Simulation summary

[PBEsol] VRuGa (I4mm, no. 107): B0 = 214 GPa